Computed values

Formula, Case, Functional, Remark, Transition level above valence band of amorphous Al2O3 (0/-2) [eV]
V_O near the a-Al2O3/a-SiO2 interface, "1.2 Å deep in a-Al2O3, measured from interface 1", HSE, one site in one model; the glass itself may hold the carrier; the defect moves or rebonds away from this site; this method missed its lab check, 5.06